At the LAK with a full core hole on r²SCAN geometries level, an O atom (neighbours Ga at 1.83 Å (which has 4 O), Ga at 1.86 Å (5 O), Zn at 1.95 Å (3 O)) in amorphous InGaZnO4 of low density (5.24 g/cm³) (defect-free, quenched sample 3, 1 eV broadening, energy scale calibrated to ZnO's measured peak) (remark: not checked against measurements; a learned potential made the glass) shows an O K-edge XAS cross section at the maximum of the sole peak of 1.17 Mb.
At the r²SCAN with half a core hole level, an O atom (neighbours Ga at 1.86 Å (which has 3 O), Ga at 1.94 Å (5 O), In at 2.07 Å (7 O); 3.32 Å from the defect) at an O vacancy (charge 0; the missing O was bonded to 1 In and 2 Ga; nearest metals Ga at 1.6 Å, In at 1.6 Å, Ga at 2.7 Å, Ga at 3.0 Å and In at 3.2 Å) in amorphous indium gallium oxide with an atomic In:Ga ratio of 1:1 (1 eV broadening, energy scale calibrated to ZnO's measured peak) (remark: not checked against measurements; a learned potential made the glass) shows an O K-edge XAS peak cross-section (1st of 3 peaks) of 0.78 Mb, an O K-edge XAS peak cross-section (peak 2 of 3) of 0.81 Mb and an O K-edge absorption cross section at the 3rd of 3 peaks of 1.18 Mb.
According to r²SCAN with half a core hole, an O atom (neighbours Zn at 1.95 Å (which has 4 O), Zn at 2.12 Å (4 O), In at 2.13 Å (5 O), In at 2.15 Å (5 O)) in amorphous indium zinc oxide with an atomic In:Zn ratio of 1:3 (defect-free, quenched sample 3, 1 eV broadening, energy scale calibrated to ZnO's measured peak) (remark: not checked against measurements; a learned potential made the glass) has an O K-edge XAS peak cross-section (1st of 3 peaks) of 0.97 Mb, an O K-edge XAS peak cross-section (peak 2 of 3) of 1.18 Mb and an O K-edge absorption cross section at the 3rd of 3 peaks of 0.47 Mb.
According to r²SCAN with a full core hole, an O atom (neighbours Ga at 1.87 Å (which has 4 O), Zn at 1.96 Å (4 O), Zn at 2.04 Å (4 O), In at 2.17 Å (5 O)) in a-InGaZnO (In:Ga:Zn = 3:1:2) (defect-free, quenched sample 1, 1 eV broadening, energy scale calibrated to ZnO's measured peak) (remark: not checked against measurements; a learned potential made the glass) has an O K-edge XAS peak cross-section (1st of 2 peaks) of 0.97 Mb and an O K-edge XAS peak cross-section (peak 2 of 2) of 1.01 Mb.
According to r²SCAN with a full core hole, an O atom (neighbours Zn at 1.95 Å (which has 4 O), In at 2.11 Å (5 O), In at 2.18 Å (5 O), Zn at 2.21 Å (5 O); 2.82 Å from the defect) at an O vacancy (charge +2; the missing O was bonded to 1 In and 3 Zn; nearest metals Zn at 2.4 Å, Zn at 2.4 Å, Zn at 2.4 Å, In at 2.6 Å and Zn at 3.1 Å) in a-InGaZnO (In:Ga:Zn = 1:1:4) (1 eV broadening, energy scale calibrated to ZnO's measured peak) (remark: not checked against measurements; a learned potential made the glass; includes a lasting rearrangement of the glass) has an O K-edge XAS peak cross-section (1st of 4 peaks) of 0.77 Mb, an O K-edge XAS peak cross-section (peak 2 of 4) of 0.88 Mb, an O K-edge absorption cross section at the 3rd of 4 peaks of 0.46 Mb and a σ$_{peak}$ (O K-edge, peak 4 of 4) of 0.35 Mb.
At the LAK with a full core hole on r²SCAN geometries level, an O atom (neighbours Ga at 1.82 Å (which has 4 O), Zn at 1.95 Å (5 O), Zn at 2.00 Å (4 O)) in a-InGaZnO (In:Ga:Zn = 5:1:3) (defect-free, quenched sample 4, 1 eV broadening, energy scale calibrated to ZnO's measured peak) (remark: not checked against measurements; a learned potential made the glass) shows an O K-edge XAS peak cross-section (1st of 3 peaks) of 0.81 Mb, an O K-edge XAS peak cross-section (peak 2 of 3) of 1.04 Mb and an O K-edge absorption cross section at the 3rd of 3 peaks of 0.44 Mb.
According to LAK with a full core hole on r²SCAN geometries, an O atom (neighbours Zn at 2.04 Å (which has 5 O), In at 2.08 Å (5 O), In at 2.09 Å (6 O)) in a-InGaZnO (In:Ga:Zn = 10:1:1) (defect-free, quenched sample 3, rearranged to a lower form, 1 eV broadening, energy scale calibrated to ZnO's measured peak) (remark: not checked against measurements; a learned potential made the glass) has an O K-edge XAS peak cross-section (1st of 2 peaks) of 0.62 Mb and an O K-edge XAS peak cross-section (peak 2 of 2) of 0.77 Mb.
At the r²SCAN with half a core hole level, an O atom (neighbours Zn at 1.99 Å (which has 4 O), In at 2.07 Å (5 O), In at 2.13 Å (6 O), Ga at 2.25 Å (5 O)) in a-InGaZnO (In:Ga:Zn = 1:1:2) (defect-free, quenched sample 3, 1 eV broadening, energy scale calibrated to ZnO's measured peak) (remark: not checked against measurements; a learned potential made the glass) shows an O K-edge XAS peak cross-section (1st of 2 peaks) of 1.23 Mb and an O K-edge XAS peak cross-section (peak 2 of 2) of 1.05 Mb.
According to LAK with a full core hole on r²SCAN geometries, an O atom (neighbours Zn at 1.98 Å (which has 5 O), Zn at 1.99 Å (5 O), Zn at 2.00 Å (5 O), In at 2.12 Å (5 O)) in a-InGaZnO (In:Ga:Zn = 5:1:6) (defect-free, quenched sample 4, 1 eV broadening, energy scale calibrated to ZnO's measured peak) (remark: not checked against measurements; a learned potential made the glass) has an O K-edge XAS peak cross-section (1st of 3 peaks) of 1.14 Mb, an O K-edge XAS peak cross-section (peak 2 of 3) of 0.46 Mb and an O K-edge absorption cross section at the 3rd of 3 peaks of 0.49 Mb.
According to LAK with a full core hole on r²SCAN geometries, an O atom (neighbours Zn at 2.08 Å (which has 4 O), In at 2.11 Å (5 O), In at 2.23 Å (6 O), In at 2.25 Å (5 O)) in amorphous In-Zn oxide (In:Zn = 1:1) (defect-free, quenched sample 2, 1 eV broadening, energy scale calibrated to ZnO's measured peak) (remark: not checked against measurements; a learned potential made the glass) has an O K-edge XAS peak cross-section (1st of 4 peaks) of 0.89 Mb, an O K-edge XAS peak cross-section (peak 2 of 4) of 0.87 Mb, an O K-edge absorption cross section at the 3rd of 4 peaks of 0.73 Mb and a σ$_{peak}$ (O K-edge, peak 4 of 4) of 0.44 Mb.
At the r²SCAN with half a core hole level, an O atom (neighbours Ga at 1.90 Å (which has 4 O), In at 2.13 Å (6 O), In at 2.13 Å (5 O), In at 2.49 Å (6 O)) in amorphous indium gallium oxide with an atomic In:Ga ratio of 3:1 (defect-free, quenched sample 2, 1 eV broadening, energy scale calibrated to ZnO's measured peak) (remark: not checked against measurements; a learned potential made the glass) shows an O K-edge XAS peak cross-section (1st of 2 peaks) of 1.16 Mb and an O K-edge XAS peak cross-section (peak 2 of 2) of 1.24 Mb.
According to LAK with a full core hole on r²SCAN geometries, an O atom (neighbours Ga at 1.84 Å (which has 4 O), Ga at 1.92 Å (4 O), Zn at 2.03 Å (4 O); 2.14 Å from the defect) at an O vacancy (charge 0; the missing O was bonded to 1 In, 2 Ga and 1 Zn; nearest metals Ga at 1.6 Å, In at 1.7 Å, Ga at 2.1 Å, Zn at 2.5 Å and Zn at 3.6 Å) in a-InGaZnO (In:Ga:Zn = 1:2:1) (1 eV broadening, energy scale calibrated to ZnO's measured peak) (remark: not checked against measurements; a learned potential made the glass) has an O K-edge XAS peak cross-section (1st of 5 peaks) of 0.81 Mb, an O K-edge XAS peak cross-section (peak 2 of 5) of 0.79 Mb, an O K-edge absorption cross section at the 3rd of 5 peaks of 0.63 Mb, a σ$_{peak}$ (O K-edge, peak 4 of 5) of 0.53 Mb and a σ$_{peak}$ (O K-edge, peak 5 of 5) of 0.41 Mb.